DFT results

zircon (ZrSiO4), sodium dopant on a zirconium site (Na_{Zr}) by DD-RSH-CAM → distance from the Na atom to its nearest neighbour, O (charge -1) 2.16 Å, displacement of the Na atom from the lattice site (charge -1) 0.23 Å, distance from the Na atom to its nearest neighbour, O (charge -3) 2.26 Å, displacement of the Na atom from the lattice site (charge -3) 0.00 Å